First-principles data

cubic ScS (100)/cubic GaAs (100) stack | r²SCAN+rVV10 | minimum distance across the interface d$_{min}$: 2.72 Å | interface dipole Δ: -1.27 eV
B20 PdGa (110)/CsCl-type TbZn (110) stack | r²SCAN+rVV10 | work of separation: 3.16 J m-2 | minimum distance across the interface d$_{min}$: 2.54 Å | ΔΦ (PdGa relative to TbZn): 0.863 eV
SrZrO$_3$/BaTiO$_3$ heterostructure on NdScO$_3$(001) | a dielectric-dependent hybrid+SOC | valence band offset (SrZrO$_3$ relative to BaTiO$_3$): -0.902 eV | calculated band gap E$_g$ of SrZrO$_3$: 5.88 eV | calculated band gap E$_g$ of BaTiO$_3$: 3.15 eV
orthorhombic Sr$_2$Sn (100)/ferroelectric orthorhombic ZrO$_2$ (100) heterojunction | r²SCAN+rVV10 with HSE06 band edges | valence band offset (Sr$_2$Sn relative to ZrO$_2$): 5.12 eV | conduction band offset (Sr$_2$Sn relative to ZrO$_2$): 0.147 eV
C2/c Rb2PaF7(001) on P2/c ScTaO4(11-1) | r²SCAN+rVV10 with HSE06 band edges | valence band offset (Rb$_2$PaF$_7$ relative to ScTaO$_4$): -2.02 eV | conduction band offset (Rb$_2$PaF$_7$ relative to ScTaO$_4$): -1.89 eV
P63mc PbI2(0001) [4H polytype] on Pm-3m BaSnO3(110) | r²SCAN+rVV10 with HSE06 band edges | valence band offset (PbI$_2$ relative to BaSnO$_3$): 2.08 eV | conduction band offset (PbI$_2$ relative to BaSnO$_3$): 1.70 eV
LaAl$_{0.25}$Sc$_{0.75}$O$_3$/SrHf$_{0.5}$Ge$_{0.5}$O$_3$ heterostructure on KTaO$_3$(001) | a dielectric-dependent hybrid+SOC (remark: this method failed a lab check: barrier for electrons) | conduction band offset (SrHf$_{0.5}$Ge$_{0.5}$O$_3$ relative to LaAl$_{0.25}$Sc$_{0.75}$O$_3$): 0.252 eV
orthorhombic CrB (010)/pyrite-type CuS$_2$ (100) stack | r²SCAN+rVV10 | work of separation: 3.60 J m-2 | minimum distance across the interface d$_{min}$: 1.99 Å | ΔΦ (CrB relative to CuS$_2$): -1.00 eV
cubic NaF (100)/orthorhombic Ca$_3$AsN (100) stack | r²SCAN+rVV10 | work of separation: 0.450 J m-2 | minimum distance across the interface d$_{min}$: 2.28 Å | interface dipole Δ: -0.786 eV
cubic FeNi$_3$ (100)/tetragonal Zr$_3$GeO$_8$ (001) stack | r²SCAN+rVV10 | minimum distance across the interface d$_{min}$: 1.88 Å | interface dipole Δ: -0.495 eV
Pbcn MgNb2O6(100) on Pna21 CdP2(100) | r²SCAN+rVV10 | work of separation: 1.10 J m-2 | minimum distance across the interface d$_{min}$: 2.47 Å | interface dipole Δ: -1.81 eV
orthorhombic MgSiN$_2$ (100)/cubic SrTiO$_3$ (110) heterojunction | r²SCAN+rVV10 with HSE06 band edges | valence band offset (MgSiN$_2$ relative to SrTiO$_3$): 1.46 eV | conduction band offset (MgSiN$_2$ relative to SrTiO$_3$): 3.71 eV